First-principles data

DFT (PBE) predicts that Sn substituting for As (site 1 of 4) in In3Al2PAs4 (space group Cm) (1 in 12) (remark: doubtful: the moment doesn't fit the electron count, so bands are partly filled on this k-mesh) has a net spin magnetic moment per cell of 0.556 μ_B and a largest local magnetic moment (spin contribution) of 0.085 μ_B.